Calculated properties

Within PET-OMat-S (machine-learned potential), Rh4SnAs in R-3m is found to have a second-order elastic constant C44 of 62.09 GPa, a VRH Poisson's ratio of 0.387, a vL (polycrystal) of 4.737 km s⁻¹, a vt (polycrystal) of 2.036 km s⁻¹ and a Debye temperature derived from elastic moduli of 265.3 K.
Within SevenNet-l3i5+D3(BJ) (machine-learned potential), Cd3Hg4S4Se3 in R3m is found to have a second-order elastic constant C44 of 10.30 GPa.
Within rigid-ion Morse (force field), Mg3ZnO4 in R-3m is found to have a second-order elastic constant C44 of 100.4 GPa, a VRH Poisson's ratio of 0.251, a vL (polycrystal) of 8.355 km s⁻¹, a vt (polycrystal) of 4.818 km s⁻¹ and a Debye temperature derived from elastic moduli of 754.5 K.
AlGaP2 in P3m1 was studied in PET-OMat-S (machine-learned potential), where its second-order elastic constant C44 equals 39.52 GPa.